With DFT (r2SCAN), we obtain for Ge<sub>4</sub>Mo<sub>2</sub>Sc<sub>3</sub> in Pnma, no. 62 a formation energy of -0.6 eV/atom. Calculations on Pt<sub>2</sub>RhW in I-4m2, no. 119 with DFT (r2SCAN) yield a formation energy of -0.3 eV/atom. With DFT (r2SCAN), we obtain for FeIn<sub>2</sub>La in Cmcm, no. 63 a formation energy of -0.3 eV/atom. Calculations on IrNi<sub>2</sub>Se<sub>6</sub> in C2/m, no. 12 with r²SCAN+rVV10 yield a formation energy of -0.3 eV/atom. With DFT (r2SCAN), we obtain for RhSb in P6<sub>3</sub>/mmc, no. 194 a formation energy of -0.5 eV/atom. Calculations on O<sub>8</sub>PaRbV<sub>2</sub> in P-3m1, no. 164 with DFT (r2SCAN) yield a formation energy of -2.9 eV/atom. Calculations on Mg5Au2Sn2 in Cmce with DFT (r2SCAN) yield a formation energy of -0.3 eV/atom. With r²SCAN+rVV10, we obtain for PbPaNS2 in P4/nmm a formation energy of -1.5 eV/atom. With DFT (r2SCAN), we obtain for GeLa<sub>2</sub>Ni<sub>2</sub>Si in P4mm, no. 99 a formation energy of -0.7 eV/atom. Calculations on Ge<sub>5</sub>SnTe<sub>7</sub> in Cmc2<sub>1</sub>, no. 36 with r²SCAN+rVV10 yield a formation energy of -0.1 eV/atom. With DFT (r2SCAN), we obtain for BaNi4Sb2 in R-3m a formation energy of -0.4 eV/atom. Calculations on C13H16N2O4 in P-1 with r²SCAN+rVV10 yield a formation energy of -0.3 eV/atom. Calculations on Ge<sub>4</sub>Mn<sub>3</sub>Y<sub>2</sub> in Cmce, no. 64 with DFT (r2SCAN) yield a formation energy of -0.6 eV/atom. With DFT (r2SCAN), we obtain for half-Heusler AsCoHf a formation energy of -0.8 eV/atom. Calculations on C<sub>13</sub>H<sub>10</sub>Cl<sub>2</sub>N<sub>2</sub>PdS in P-1, no. 2 with r²SCAN+rVV10 yield a formation energy of 0.0 eV/atom. With DFT (r2SCAN), we obtain for F<sub>7</sub>K<sub>2</sub>Ta in Pnma, no. 62 a formation energy of -3.5 eV/atom.